Computed values

CsH2PO3 in P21/c by r2SCAN => dNN(H–O) 1.00 Å, dNN(H–P) 1.41 Å, dNN(P–O) 1.50 Å, dNN(Cs–O) 3.04 Å
AgAu7In2Sb2 in C2/m by r2SCAN => number of 5p electrons per indium atom in filled states 2.0, indium 5p band centre (filled states only, Fermi level at zero) -3.56 eV, number of 5s electrons per antimony atom in filled states 1.8, antimony 5s band centre (filled states only, Fermi level at zero) -9.16 eV, number of 5p electrons per antimony atom in filled states 3.3, antimony 5p band centre (filled states only, Fermi level at zero) -3.33 eV
Sc3Co2Si2 in Pbcm by r2SCAN => intraband plasma frequency 1.83 eV, vF,rms 1.76 ×10⁵ m/s, resistivity–mean free path product (ρλ) 29.2 ×10⁻¹⁶ Ω m², minimum plasma energy ħω_p 1.28 eV, maximum Drude plasma frequency 2.43 eV, product of resistivity and electron mean free path along the most favourable axis 19.6 ×10⁻¹⁶ Ω m²
CdCu5Br12 in C2/m by r2SCAN+U+rVV10 => ΔHf -0.53 eV atom⁻¹